At the r2SCAN level, monoclinic K2Zr2O5 in C2/m, No. 12 shows a median photon energy of the optical transitions of 8.925 eV. At the rev-vdW-DF2 level, monoclinic ZrSnPt2Se8 in Pm, No. 6 shows an atomic volume of 24 Å3/atom. According to LDA, 1T-platinum diselenide has an electronic DOS in a window of about ±0.2 eV centered on the Fermi energy of 0.249 states/eV per atom and an average v_F of 3.799 10⁵ m/s. According to BEEF-vdW, tetragonal PtAgRu6 in P4/mmm, No. 123 has an electronic DOS in a window of about ±0.2 eV centered on the Fermi energy of 1.423 states/eV per atom. According to LDA, tetragonal Zr5Zn in P4/mmm, No. 123 has an electronic DOS in a window of about ±0.2 eV centered on the Fermi energy of 1.178 states/eV per atom. At the vdW-DF-cx level, tetragonal LaRu2Zn2C in P4/mmm, No. 123 shows an electronic DOS in a window of about ±0.2 eV centered on the Fermi energy of 0.484 states/eV per atom, a polycrystalline shear modulus in the Voigt-Reuss-Hill approximation of 94.25 GPa, a Hill-averaged Young's modulus of 237.7 GPa, a second-order elastic constant C11 of 365.0 GPa, a second-order elastic constant C12 of 98.96 GPa and a second-order elastic constant C13 of 84.38 GPa. According to r2SCAN, SnTi3C2Se2 in P3m1 (at 6 GPa) has an electronic DOS in a window of about ±0.2 eV centered on the Fermi energy of 0.362 states/eV per atom. According to GLLB-SC, cubic RbPbRhF6 in F-43m, No. 216 (at 6 GPa) (remark: doubtful: the differences between the cells may be largely numerical noise or rounding) has an electron effective mass m* of 1.55 m0.